Computed values

Task: estimate the r2SCAN+rVV10 result for TlHgIF2 (P21/m).
Answer: calculated minimum direct band gap 1.99 eV and calculated band gap in the presence of spin-orbit coupling 1.51 eV

Task: estimate the hybrid DFT (HSE06) result for Fe1 O6 Pb2 Zn1 (R3).
Answer: calculated minimum direct band gap 0.67 eV

Task: estimate the hybrid DFT (HSE06) result for La2SiO5 (P21/c).
Answer: calculated minimum direct band gap 6.16 eV and calculated band gap in the presence of spin-orbit coupling 6.08 eV
Measurements on it find an optical gap of 4.94 eV (undoped, indirect-allowed Tauc plot, diffuse reflectance).

Task: estimate the hybrid DFT (HSE06) result for Bi1 Mn2 O6 P1 (Pnma).
Answer: calculated minimum direct band gap 3.44 eV and calculated band gap in the presence of spin-orbit coupling 3.00 eV